DFT results

With PBEsol, we obtain for hexagonal intermetallic PdCd3 [P63/mmc] a DOS near EF (about ±0.4 eV) of 0.363 states/eV per atom.
Calculations on rutile-type iridium(IV) oxide with rSCAN yield a DOS near EF (about ±0.4 eV) of 0.469 states/eV per atom.
With optB88-vdW, we obtain for tetragonal vanadium ruthenium silicide VRu2Si [P42/mmc] a DOS near EF (about ±0.4 eV) of 0.770 states/eV per atom, a spin polarization near the Fermi level of 17.06 % and a maximum site-projected spin moment of 0.517 μ_B.
Calculations on orthorhombic intermetallic Pd2In [Pnma] with PBEsol yield a DOS near EF (about ±0.4 eV) of 0.410 states/eV per atom.
With LDA, we obtain for orthorhombic Y4BSe3 [Cmmm] a DOS near EF (about ±0.4 eV) of 0.310 states/eV per atom.
Calculations on neutral interstitial B in tetragonal calcium iron boride CaFeB [P4/nmm] (24-atom host supercell) with SCAN+rVV10 yield a DOS near EF (about ±0.4 eV) of 0.522 states/eV per atom, a spin polarization near the Fermi level of -33.49 %, a total spin magnetic moment of the cell of 11.28 μ_B and a maximum site-projected spin moment of 1.768 μ_B.
Calculations on the neutral Si vacancy (site 1 of 2) in cubic iron aluminum silicide Fe2AlSi [Pm-3m] (32-atom host supercell) with r2SCAN yield a DOS near EF (about ±0.4 eV) of 0.425 states/eV per atom, a spin polarization near the Fermi level of -37.46 %, a total spin magnetic moment of the cell of 8.736 μ_B and a maximum site-projected spin moment of 1.449 μ_B.
Calculations on tetragonal intermetallic MgY2Pd3Al4 [P-4m2] with AM05 yield a DOS near EF (about ±0.4 eV) of 0.584 states/eV per atom.
Calculations on tetragonal intermetallic PdGa4Al [I4/mcm] with LDA (remark: doubtful) yield a DOS near EF (about ±0.4 eV) of 0.265 states/eV per atom.
With PBEsol, we obtain for V2Ir3Zn [P4/mmm] a DOS near EF (about ±0.4 eV) of 0.840 states/eV per atom.
With r2SCAN, we obtain for monoclinic intermetallic FeRuPd6Ni4 [C2/m] a DOS near EF (about ±0.4 eV) of 0.849 states/eV per atom, a spin polarization near the Fermi level of -59.18 %, a modulus of rigidity (Hill average) of 81.50 GPa, a Hill-averaged Young's modulus of 214.6 GPa, a maximum site-projected spin moment of 3.505 μ_B and a mixing energy relative to FePd3Ni2 and RuPd3Ni2 in the Cmmm structure of -41.62 meV/atom.
With PBEsol, we obtain for A15 Nb3Pt [Pm-3n] a DOS near EF (about ±0.4 eV) of 1.098 states/eV per atom.
Calculations on the neutral Au vacancy (next to 4 Au, 3 Cu and 5 Pd) in monoclinic intermetallic Pd3Au4Cu [C2/m] (32-atom host supercell) with HSE06 (remark: doubtful: the average over energy may be far from the value at the Fermi level itself, and can even change the other way) yield a DOS near EF (about ±0.4 eV) of 0.275 states/eV per atom.
Calculations on Ir3NiB3 [R-3] with r2SCAN yield a DOS near EF (about ±0.4 eV) of 0.346 states/eV per atom.
Calculations on tetragonal intermetallic Ir3Ni4 [I4/mmm] with r2SCAN yield a DOS near EF (about ±0.4 eV) of 1.417 states/eV per atom.
Calculations on Nb incorporated on the Zr sublattice in hexagonal intermetallic Zr3Au3Cu2 [P-62m] (on 1 of 9 sublattice sites) with HSE06 yield a DOS near EF (about ±0.4 eV) of 0.639 states/eV per atom.
With r2SCAN, we obtain for a neutral Se-on-As antisite in Y6SiAs2Se3 [C2/m] (36-atom cell) a DOS near EF (about ±0.4 eV) of 0.291 states/eV per atom.
With r2SCAN, we obtain for Ni incorporated on the Co sublattice in tetragonal scandium iron cobalt carbide ScFeCo2C [P4/mmm] (on 1 of 12 sublattice sites) (remark: doubtful) a DOS near EF (about ±0.4 eV) of 0.495 states/eV per atom, a spin polarization near the Fermi level of -12.82 %, a total spin magnetic moment of the cell of 9.104 μ_B and a maximum site-projected spin moment of 1.744 μ_B.
With r2SCAN, we obtain for monoclinic Ti8Ge4AlSnPb2 [C2/m] a DOS near EF (about ±0.4 eV) of 0.596 states/eV per atom.
With rev-vdW-DF2, we obtain for Cu incorporated on the Ni sublattice in cubic intermetallic TiRuNiAl [F-43m] (on 1 of 8 sublattice sites) a DOS near EF (about ±0.4 eV) of 0.680 states/eV per atom.
Calculations on monoclinic LiMgSc8Ag2Zn4 [P2/m] with WC yield a DOS near EF (about ±0.4 eV) of 0.991 states/eV per atom.
With HSE06, we obtain for Ga incorporated on the W sublattice in a sheet of WSeTe (25% Ga doping) a DOS near EF (about ±0.4 eV) of 0.188 states/eV per atom.
With r2SCAN, we obtain for the neutral Mo vacancy in orthorhombic yttrium molybdenum carbide Y3MoC3 [Cmcm] (28-atom host supercell) a DOS near EF (about ±0.4 eV) of 0.331 states/eV per atom.
Calculations on Zn incorporated on the In sublattice (next to 4 Ag and 8 Ti) in orthorhombic intermetallic Ti4AgIn3 [Fmmm] (on 1 of 12 sublattice sites) with r2SCAN yield a DOS near EF (about ±0.4 eV) of 0.965 states/eV per atom.
With mBEEF, we obtain for tetragonal titanium molybdenum silicide Ti5MoSi4 [P4/m] a DOS near EF (about ±0.4 eV) of 0.534 states/eV per atom.
With HSE12s, we obtain for Ge incorporated on the Al sublattice in monoclinic intermetallic Y3Zn9Al2 [C2/m] (on 1 of 4 sublattice sites) a DOS near EF (about ±0.4 eV) of 0.376 states/eV per atom.
Calculations on monoclinic Rb8Pt2AsP3 [Cm] with mTASK yield a DOS near EF (about ±0.4 eV) of 0.777 states/eV per atom.
Calculations on triclinic WMo9Ge4Si2 [P1] with MS-B86bl yield a DOS near EF (about ±0.4 eV) of 0.626 states/eV per atom.
With LDA, we obtain for Ag incorporated on the Sn sublattice (10-fold site) in hexagonal intermetallic Pt2Sn3 [P63/mmc] (16.7% Ag doping) a DOS near EF (about ±0.4 eV) of 0.352 states/eV per atom.
With HSE06, we obtain for orthorhombic Sr2Pd3ZnAl2Ga2 [I212121] a DOS near EF (about ±0.4 eV) of 0.446 states/eV per atom and a mixing energy relative to Sr2Pd3ZnGa4 and Sr2Pd3ZnAl4 in the P-4m2 structure of 0.058 meV/atom.
With LDA, we obtain for the neutral Te vacancy in orthorhombic Cu4TeSe5 [Pmmn] (40-atom host supercell) a DOS near EF (about ±0.4 eV) of 0.529 states/eV per atom.
With PBEsol+D3, we obtain for rock-salt LuBi [Fm-3m] a DOS near EF (about ±0.4 eV) of 0.169 states/eV per atom.